1. OsAl (space group Pm-3m), dissolved Zn, rich limits set by the pure elements or spontaneous vacancies, ignoring other compounds: RPBE on r2SCAN geometries (remark: the same calculation in r2SCAN missed its lab check; this route is in doubt) equilibrium activation energy of diffusion by Os vacancies, from its most stable site (Os-rich) 3.88 eV, equilibrium activation energy of diffusion by Al vacancies, from its most stable site (Os-rich) 6.06 eV, equilibrium activation energy of diffusion by Os vacancies, from its most stable site (Al-rich) 3.15 eV, equilibrium activation energy of diffusion by Al vacancies, from its most stable site (Al-rich) 8.23 eV